Calculated properties

Formula & System & Functional & Remark & Standard free energy change ΔG° at 25 °C [kJ mol⁻¹] \\
\hline
aqueous conversion of [Co(C2HO4)(H2O)5]²⁺ (octahedral, singlet, ligand bound by 1 carboxyl O, protonated at carboxyl O) to [Co(C2HO4)(H2O)4]²⁺ (octahedral, singlet, ligand bound by 2 carboxyl O, protonated at carboxyl O) & balanced by liquid water; ligand, in any protonation state: oxalate & r2SCAN-D4/SMD//B3LYP-D4 with no outer waters & not checked against measurements & -1.5 \\
the aqueous conversion of [Ga(C7H4O3)(H2O)4]⁺ (octahedral, singlet, ligand bound by 1 carboxyl O and 1 phenolic O) to [Ga(C7H5O3)(OH)(H2O)4]⁺ (octahedral, singlet, ligand bound by 1 carboxyl O, protonated at phenolic O) & balanced by liquid water; ligand, in any protonation state: salicylate & ωB97M-V/SMD//B3LYP-D4 with 12 explicit outer waters and a learned potential's vibrations & not checked against measurements; unsure by about 10 kJ/mol & 19.0 \\